Computed values

AuCu3-type ScIn3 (space group Pm-3m), (111) surface, 5.1 Å film / PBEsol / mean distance to the closest neighbouring atom 2.998 Å / distance between the top and bottom atomic planes of the slab 2.827 Å / minimum interatomic distance 2.998 Å
rock-salt titanium nitride(001) surface (space group Fm-3m), 6.4 Å film / PBE / average DOS within approximately ±0.2 eV of the Fermi level 0.406 states/eV per atom